Simulation summary

When an O atom (bonded to 4 In; 3.60 Å from the defect) at an O vacancy (charge +2; the missing O was bonded to 2 In and 1 Ga; nearest metals In at 2.1 Å, In at 2.2 Å, Ga at 2.2 Å, In at 3.2 Å and In at 3.9 Å) in amorphous In-Ga-Zn-O (In:Ga:Zn = 4:1:1) is calculated with LAK on r2SCAN geometries (remark: such values missed their lab check; a learned potential made the glass), the quadrupole coupling C_Q of ¹⁷O is -2.02 MHz. We ran DFT (PBEsol) on Al substituting for Sc at the metastable form of the coincidence interface of Al3Sc(111) with N-terminated wurtzite AlN(000-1) (one antisite in an interface area of 1.16 nm², surface-cell ratio 4:13, relative rotation 13.9°, mismatch accommodated in AlN (3.2%, 3.2%)) (remark: not checked against measurements; an idealized interface, with no sites tried inside the AlN; the clean interface may be only metastable) and found that its segregation energy from a substitutional site in bulk Al3Sc (negative if bound) (most stable site) is -1.99 eV. We ran B2GP-PLYP-D3(BJ)//ωB97X-D3(BJ) on the gas-phase dissociative electron attachment e⁻ + RuMe4 → RuMe3 + CH3⁻ (remark: not checked against measurements) and found that its thermochemical threshold energy at 0 K is 2.76 eV. We ran r2SCAN ΔSCF on r2SCAN+rVV10 geometries on an F atom (bonded to C; one of 3 alike) of intact adsorbed CF3COOH on clean Ru(0001) (coverage = 0.99/nm2) (remark: its lab check passed, but had no case like this) and found that its core-level F 1s binding energy (from the Fermi level, calibrated to one measured line) is 687.08 eV. We ran detailed balance with unit sticking on RPBE//rev-vdW-DF2 on WCl$_5$ on W(110) (remark: the same calculation in rev-vdW-DF2 missed its lab check on binding energies; some starts fell apart, so it may be short-lived) and found that its log10 of the desorption rate constant in s⁻¹ (200 °C) is -19.3, its log10 of the desorption rate constant in s⁻¹ (300 °C) is -12.8 and its log10 of the desorption rate constant in s⁻¹ (400 °C) is -8.3. We ran rev-vdW-DF2 on Ru(EtCp)2 adsorbed on bare Ti(0001) (coverage 0.84 per nm², reacted: split into RuC14H16 (on Ti) and 2 × H (on Ti), 1 Ru-C and 2 C-H bonds opened) (remark: the same calculation in r2SCAN+rVV10 missed its lab check; the program warned about an electronic state; other products may be lower) and found that its reactive adsorption energy from the gas (negative if exothermic) is -6.25 eV. We ran r2SCAN+rVV10 on ZnEt2 adsorbed on bare Rh(111) (coverage 1.01 per nm², reacted: split into ZnC2H5 (on Rh) and C2H5 (on Rh), 1 Zn-C bond opened) and found that its net Bader charge on the adsorbate's original atoms is 0.14 e and its work function change on adsorption is -0.61 eV. We ran RPBE//rev-vdW-DF2 on the reaction Mo(CO)6* → Mo(CO)5* + CO* on Mo(111) and found that its activation barrier from the adsorbed reactant is 0.00 eV and its energy of the transition state relative to the gas-phase reactant is -1.82 eV. We ran rev-vdW-DF2 on Mo(C$_6$H$_6$)$_2$ on an initially clean (110) surface of RuO$_2$ (molecular adsorption, coverage 0.85 nm⁻²) (remark: partly dissociated, with a bond stretched by over 18%; at best metastable, as a reacted form is lower in r2SCAN+rVV10) and found that its shortest bond from adsorbate Mo to surface O is 1.84 Å. We ran LAK on r2SCAN geometries on a Zn atom (bonded to 5 O; to 4 O without the defect; 3.97 Å from the defect) at an O vacancy (charge +2; the missing O was bonded to 3 In; nearest metals In at 2.1 Å, In at 2.2 Å, In at 2.2 Å, Zn at 3.0 Å and In at 3.2 Å) in a-InGaZnO$_4$ (remark: such values missed their lab check; a learned potential made the glass) and found that its quadrupole coupling C_Q of ⁶⁷Zn is -16.5 MHz. We ran ωB97M-V/SMD//B3LYP-D4 on the aqueous ZrF$_3$-OZr(OH)$_3$ + F⁻ reaction (Zr–O cleavage, ZrO$_2$ cluster model) (plus 3 explicit H2O, etchant conc. 1 M, route beginning with attachment of the incoming group to the metal) (remark: this method missed its lab check; the metal has fewer neighbors than in many solids, so may react far more easily than its film; the metal may hold too few waters; ωB97M-V's barriers on metals are below measured ones; forms with a further bridge, which can be much lower, were left out) and found that its gas-phase electronic part of the Gibbs energy barrier at 25 °C is 42.1 kJ/mol, its continuum solvation part of the Gibbs energy barrier at 25 °C is 21.5 kJ/mol, its zero-point part of the Gibbs energy barrier at 25 °C is 2.4 kJ/mol, its thermal enthalpy part of the Gibbs energy barrier at 25 °C is -3.0 kJ/mol and its entropic (-TΔS) part of the Gibbs energy barrier at 25 °C is 6.2 kJ/mol. We ran r2SCAN meta-GGA on a free-standing (100) slab, 5.01 nm thick, of cubic Cu in Fm-3m (28-layer slab at 300 K, current in the [011] direction) (remark: not checked against measurements) and found that its ballistic conductance per width (Fermi level shifted by -0.2 eV) is 73.1 G₀/nm, its ballistic conductance per width (Fermi level shifted by -0.1 eV) is 74.0 G₀/nm, its ballistic conductance per width (Fermi level shifted by +0.1 eV) is 76.2 G₀/nm and its ballistic conductance per width (Fermi level shifted by +0.2 eV) is 76.5 G₀/nm.